First-principles data

r²SCAN predicts that a titanium–barium defect pair (Ti<sub>Hf</sub>–Ba<sub>Hf</sub>) in baddeleyite-type HfO<sub>2</sub> (charge -2, atom: Ba with 8 O at 2.38 to 3.26 Å, part of the defect) has a ground-state Bader charge of Ba of 1.57 e.